DFT results

HgCd2S2Te [Imm2, #44], +3% biaxial strain in the (010) plane, other dimensions held; PET-OMat-S (machine-learned potential); total energy per atom referenced to zero strain: 16.05 meV atom⁻¹; average in-plane stress (tensile positive): 2.722 GPa